Calculated properties

| compound | space group | system | method | remark | result |
|---|---|---|---|---|---|
| alpha-quartz SiO2 | - | complex of P replacing Si and Mg replacing Si, net spin 1 μB at charge +2 and 0 μB at charge +1 | r2SCAN | it has rearranged away from the named sites; the spin is unsure; one charge would lose its carrier to a band; from an extrapolated curve; such values missed their lab check | ΔE_rel at q = +2, initial geometry q = +1 1.08 eV; Huang–Rhys factor in charge state +2, starting from the geometry of charge state +1 31 |
| unsaturated bond on a Ge atom bonded to three other Ge atoms, close to the interface of GeO2 on Ge(001) | - | 1.5 Å into the Ge from interface 2, total charge 0, reaction: Ge-H + H2O → Ge-OH + H2 | r2SCAN + harmonic transition-state theory | one path at one site in one model; only H's modes are counted; no tunnelling; not checked against measurements | hydrogen-to-deuterium isotope effect on the forward reaction rate at 125 °C 5.1; hydrogen-to-deuterium isotope effect on the forward reaction rate at 400 °C 2.8 |
| a-InGaZnO (In:Ga:Zn = 1:3:6) | - | O atom (bonded to 2 In and 2 Zn at 1.90 to 2.33 Å), defect-free, quenched sample 8 | r2SCAN | such values missed their lab check; a learned potential made the glass | electric quadrupole coupling constant C_Q of the O-17 nucleus -2.89 MHz; quadrupolar asymmetry parameter η_Q 0.62 |
| ZrHfO4 | Pc, #7 | complex of an O self-interstitial and W replacing Hf, polar orthorhombic phase, Hf and Zr in alternate (001) planes, charge +1, spin 1/2, about C1 symmetry, nucleus: Zr with 8 O at 2.13 to 2.46 Å, 4.4 Å from the atom with the most spin | PBEsol on HSE06 geometries | this charge is never the stable one | spin density integrated over the atom's Voronoi cell 0.016 electrons |
| diamond cubic Si | - | complex of S at a substitutional site and S at a substitutional site, charge +1, spin 1/2, about D3d symmetry, nucleus: Si with 4 Si at 2.35 to 2.36 Å, 3.86 Å from the atom with the most spin, mean of 6 alike | HSE06 | probably depends on the cell's size; sensitive to the k-mesh; the isotropic part lacks core polarization | A_iso(²⁹Si) -13.8 MHz; axial spin-dipolar term b of the ²⁹Si A-tensor (A∥ = a_iso + 2b) -0.42 MHz |
| reaction MoI4* + H* → MoI3* + HI* on Mo/Si-terminated tetragonal MoSi2(110) | - | - | RPBE//rev-vdW-DF2 | this method puts whole depositions too far uphill | energy change of the surface reaction, each species adsorbed on its own 1.29 eV |
| amorphous InGaO_x (In/Ga = 1/1) | - | O atom (bonded to 1 In and 2 Ga; 2.96 Å from the defect) at an O vacancy holding one H (charge +1; as H on metal; the missing O was bonded to 1 In and 2 Ga; nearest metals Ga at 1.9 Å, In at 2.3 Å, Ga at 2.8 Å, In at 3.5 Å and In at 3.6 Å) | HSE06 on r2SCAN geometries | such values missed their lab check; a learned potential made the glass | electric quadrupole coupling constant C_Q of the O-17 nucleus 3.78 MHz |
| amorphous InGa3Zn2O8 with an amorphous HfO2 overlayer | - | O atom (bonded to 3 Hf at 2.01 to 2.17 Å; 3.9 Å from the defect's centre; 3.0 Å into the amorphous HfO2 from the interface) at an O vacancy with added 2 F (charge 0; 0.3 Å into the amorphous HfO2 from the interface) in a stack | r2SCAN ΔSCF on HSE06 geometries | atoms' shifts narrowly missed their lab check; one small model of the interface | ΔE_B(O 1s) relative to the same atom in the defect-free system -0.58 eV |